Simulation summary

vdW-DF3-opt2 gives Cu4 Pt1 (C2/m, no. 12) a near-Fermi-level density of states (DOS, window half-width ≈ 0.2 eV) of 0.333 states/eV per atom.